{"formula": "Ir(111) surface with a 1/4 ML (2×2) oxygen overlayer in fcc hollow sites", "case": "C atom (in C9H15Pt; bonded to H, 2 C and Pt; one of 3 alike) of the adsorbed product of the step Pt(MeCp)Me3 → C9H15Pt* + H* (Pt(MeCp)Me3 dissociates at a C-H bond of the ring's methyl), coverage 0.98 per nm²", "xc": "r2SCAN+rVV10", "remark": "the product may have lower forms", "bond length C-H [Å]": 1.08, "shortest bond length C-C [Å]": 1.39, "longest bond length C-C [Å]": 1.44, "bond length C-Pt [Å]": 2.34, "height above the adsorbate-free surface's top heavy atom [Å]": 2.4}
{"formula": "silicon dangling bond with two N neighbors and one O neighbor, near the interface between Si(001) and Si4O5N2", "case": "4.1 Å into the amorphous Si4O5N2 from interface 1, total charge 0, reaction: Si-Cl + H2O → Si-OH + HCl", "xc": "HSE06", "remark": "one path at one site in one model; an end point may not be fully relaxed; the path dips below its start; not checked against measurements", "energy of the initial state relative to the neutral passivated site alone and H2O in the gas [eV]": 0.02}
{"formula": "am-In2O3", "case": "O atom (bonded to 4 In at 2.12 to 2.22 Å), defect-free, quenched sample 2", "xc": "r2SCAN with semicore states", "remark": "such values missed their lab check; a learned potential made the glass", "quadrupole coupling C_Q of ¹⁷O [MHz]": -2.09}
{"formula": "[Ga(C2H4NO2)(H2O)4]2+ (solvent: water)", "case": "octahedral, singlet, ligand bound by 1 O on N and 1 carbonyl O, protonated at amide N; ligand, in any protonation state: acetohydroxamate", "xc": "B3LYP-D4/C-PCM with no outer waters", "highest harmonic wavenumber [cm-1]": 3794}
{"formula": "O at the coincidence boundary between Cu (111) and Ru (0001)", "case": "substituting for Cu 0.3 Å from the interface plane, one solute atom per 0.72 nm², matched at 13:12 surface cells, rotated by 16.1°, Ru strained by -2.7% and -2.7%", "xc": "r2SCAN", "remark": "not checked against measurements; an idealized interface, with no sites tried inside the Ru; the solute relaxes over 1 Å off that site", "segregation energy from an interstitial site in bulk Cu (negative if bound) [eV]": -0.49}
{"formula": "H/Ru(0001) (1 ML, fcc hollow)", "case": "F atom (in HF, which has no bond to the surface; bonded to H) of reacted XeF2 (split into Xe (with no bond to the surface), F (on Ru) and HF (with H from the slab, with no bond to the surface)), coverage 0.99 per nm²", "xc": "RPBE ΔSCF on r2SCAN+rVV10 geometries", "remark": "not checked against measurements; other products may be lower", "core-level F 1s binding-energy shift (relative to F bonded to Xe in gaseous XeF2, after adding the adsorbate-free surface's work function) [eV]": -0.69}
{"formula": "W substituting for Sc at the Σ5 (210)[001] symmetric tilt grain boundary in L12 Al3Sc", "case": "substituting on the most open Sc site, one solute atom per 1.12 nm²", "xc": "r2SCAN", "remark": "not checked against measurements", "segregation energy from a substitutional site in bulk Al3Sc (negative if bound) [eV]": 0.30}
{"formula": "InGaZnO4 (amorphous, quench rate = 3 K/ps)", "case": "O atom (bonded to 1 In, 1 Ga and 1 Zn; 3.27 Å from the defect) (the lower in shift of 2 such) at an O vacancy (charge 0; the missing O was bonded to 1 In, 1 Ga and 2 Zn; nearest metals Zn at 1.4 Å, Zn at 1.7 Å, In at 2.3 Å, Ga at 2.7 Å and Ga at 3.1 Å)", "xc": "r2SCAN", "remark": "not checked against measurements; a learned potential made the glass; includes a lasting rearrangement of the glass; with the core hole its sign may differ", "initial-state O 1s binding-energy shift (relative to its element's mean in the defect-free film) [eV]": -0.60, "initial-state O 1s binding-energy shift (relative to the same atom without the defect) [eV]": -0.08}
{"formula": "amorphous HfO2 film surface with an areal OH density of 6.7/nm²", "case": "(cyclopentadienyl)tris(dimethylamido)hafnium adsorbed on a full inhibitor layer of benzenethiol (bound by PhSH + OH* → C6H5S* + H2O; 4.2 per nm²), less one molecule per cell,, 1.19 nm² cell, gas at 10 Pa", "xc": "transition-state theory on optB88-vdW//r2SCAN+rVV10", "remark": "not checked against measurements; one patch of a glass that a learned potential made; with estimated vibrations", "log10 of the equilibrium fractional coverage by the intact molecule, ignoring reactions (250 °C)": -4.8}
{"formula": "NbAs", "sg": "I41md", "case": "free-standing 1.18 nm thick (001) film, 8 atomic layers, unlike faces with the top one Nb-terminated, with 8.3 O atoms/nm² adsorbed in an ordered layer on the top face, 300 K, current along the less conductive in-plane <100> axis", "xc": "PBEsol on rescaled r2SCAN geometries", "remark": "not checked against measurements", "ballistic conductance per width (Fermi level shifted by -0.2 eV) [G₀/nm]": 6.43, "ballistic conductance per width (Fermi level shifted by -0.1 eV) [G₀/nm]": 6.10, "ballistic conductance per width (Fermi level shifted by +0.1 eV) [G₀/nm]": 3.94, "ballistic conductance per width (Fermi level shifted by +0.2 eV) [G₀/nm]": 3.83}
{"formula": "alpha-cristobalite SiO2 (101) surface carrying 4.9 × 10¹⁴ single silanols/cm²", "case": "band of the symmetric C-H stretch of CH3 bonded to C (6 modes per cell) at the reacting site after the step O-H* + Mo(NtBu)2(NMe2)2 → O-Mo(NtBu)2(NMe2)* + HNMe2, 1.6 nm² cell", "xc": "PBEsol", "remark": "not checked against measurements; the product may have lower forms; rough, from few k-points", "infrared intensity (per cell, summed over both in-plane directions) [km/mol]": 97}
{"formula": "ligand dissociation step Al(N(CH3)2)Br_ads → AlBr_ads + N(CH3)2_ads on the Al-terminated Al3Ti(110) slab", "xc": "RPBE//rev-vdW-DF2", "remark": "this method puts whole depositions too far uphill", "reaction energy (each species adsorbed separately) [eV]": 0.37}
{"formula": "unsupported (110) nanosheet of 5 cation layers taken from cubic rock-salt GaN (Fm-3m)", "case": "bare", "xc": "r2SCAN on r2SCAN+rVV10 geometries", "remark": "not checked against measurements; unsure, as the film's gap is nearly or fully closed in r2SCAN+rVV10; it may have no barrier to the lower form; only metastable", "surface energy (mean of both faces) [J/m2]": 2.2, "energy relative to the bulk wurtzite (P63mc) phase [meV per cation]": 1608.7, "magnitude of the difference between its faces' vacuum levels [eV]": 0.01}
{"formula": "Si2N2O", "sg": "Cmc21, orthorhombic", "case": "point defect Ti_Si, charge -2, spin 1, about C1 symmetry", "xc": "r2SCAN on HSE06 geometries", "remark": "this charge is never the stable one; the ground state is unsure", "net spin on all the N atoms [electrons]": 0.21, "net spin on all the O atoms [electrons]": 0.06, "net spin on all the Si atoms [electrons]": 0.14, "net spin on all the Ti atoms [electrons]": 1.58}
{"formula": "Y-doped layered hexagonal GaN (33.3% of cation sites, layers held flat)", "case": "clamped to the wurtzite phase's (0001) plane at +1% biaxial strain, one quasi-random Ga32Y16N48 cell", "xc": "PBEsol", "remark": "the same calculation in HSE06 missed its lab check", "calculated band gap (counting any defect levels) [eV]": 1.4}
{"formula": "PCl3/Si(100)-(2×1) with OH and H on opposite ends of each dimer and every OH on the same side of the row", "case": "coverage 0.85 per nm², reacted: split into PCl2 (on Si) and Cl (on Si), 1 P-Cl bond opened", "xc": "HSE06-D3//r2SCAN+rVV10", "remark": "not checked against measurements; other products may be lower", "reactive adsorption energy from the gas (negative if exothermic) [eV]": -1.30}
{"formula": "dissociation of adsorbed CpH into adsorbed Cp and H on Mo(321)", "xc": "rev-vdW-DF2", "remark": "not checked against measurements", "reaction energy (each species adsorbed separately) [eV]": -1.05}
{"formula": "gaseous SO2F2", "case": "name: sulfuryl fluoride", "xc": "ωB97M-V without VV10//ωB97X-D3(BJ)", "remark": "not checked against measurements", "mean static electronic polarizability [Å³]": 4.19}
{"formula": "Zr-substituted perovskite BaTiO3 (3 Zr on Ti sites per 8 formula units)", "case": "one quasi-random cell, stress-free, space group Cm", "xc": "r2SCAN+rVV10", "remark": "not checked against measurements", "largest displacement of O from its ideal site [Å]": 0.11}
{"formula": "Se + Bi system (two neutral atoms in free space)", "case": "lowest electronic state found, head-on collision, by centre-of-mass energy", "xc": "scalar-relativistic ωB97M-V", "remark": "not checked against measurements", "distance of closest approach (at 300 eV) [Å]": 0.960, "distance of closest approach (at 1000 eV) [Å]": 0.712, "distance of closest approach (at 3000 eV) [Å]": 0.518}
{"formula": "oxygen vacancy in amorphous indium–gallium–zinc oxide (In:Ga:Zn atomic ratio 1:2:1)", "case": "171-atom sample no. 4", "xc": "HSE06 (relaxed in HSE06) + transition-state theory with r2SCAN prefactors", "remark": "a learned potential made the glass; not checked against measurements; corrected for the glass's own relaxation", "log10 of the defect's diffusivity in cm²/s (at 100 °C, Fermi level at the conduction band minimum, with trapping at charge 0)": -27.0, "log10 of the defect's diffusivity in cm²/s (at 200 °C, Fermi level at the conduction band minimum, with trapping at charge 0)": -21.7, "log10 of the defect's diffusivity in cm²/s (at 300 °C, Fermi level at the conduction band minimum, with trapping at charge 0)": -18.1, "log10 of the defect's diffusivity in cm²/s (at 400 °C, Fermi level at the conduction band minimum, with trapping at charge 0)": -15.6}
{"formula": "fourth transition state in the aqueous cleavage of the Si-N bond of SiF3-NHSiH3 (a cluster model of silicon nitride) by water (helped by H2PO4⁻)", "case": "3 further explicit waters, etchant at 1 mol/L, associative path; at this point: H transfer", "xc": "ωB97M-V/SMD//B3LYP-D4", "Si-N Wiberg bond order (bond to the leaving group)": 0.44, "intrinsic atomic orbital charge on the central Si [e]": 1.92, "intrinsic atomic orbital charge on the leaving N [e]": -0.94}
{"formula": "alpha-Al2O3", "case": "(V_Al + Ge_Al) complex, charge +1, spin 3/2, about C3 symmetry, nucleus: Al with 6 O at 1.82 to 2.00 Å, 1.93 Å from the atom with the most spin, mean of 3 alike", "xc": "DD-PBE0 on HSE06 geometries", "remark": "a state with opposed spins is lower; the ground state is unsure; the isotropic part lacks core polarization", "isotropic ²⁷Al hyperfine coupling a [MHz]": -8.39, "axial ²⁷Al hyperfine coupling b (A∥ = a + 2b) [MHz]": 0.49}
{"formula": "La on Hf's site in a stack of amorphous HfO2 and amorphous SiO2 between TiN(001) electrodes with 1.7 more O per nm²", "case": "11.2 Å from the electrode's outer plane at interface 2 (with the amorphous SiO2) and 0.3 Å from the boundary between the oxides, in the amorphous HfO2, at a site bonded to 6 O, 8.6×10¹³ per cm²", "xc": "LAK", "remark": "one site in one model; the charge is unsure", "charge state at the electrode's Fermi level [e]": -1}